We ran revTPSS on O4TiV (space group Cmmm) and found that its DOS within ~0.2 eV of E_F is 0.469 states/eV per atom, its degree of spin polarisation around E_F is 99.99 % and its max. atomic spin moment m_s is 0.979 Bohr magnetons.

We ran DFT-PBEsol on Ga3V2As3 (space group R32) and found that its DOS within ~0.2 eV of E_F is 0.622 states/eV per atom, its degree of spin polarisation around E_F is 27.10 % and its max. atomic spin moment m_s is 0.704 Bohr magnetons.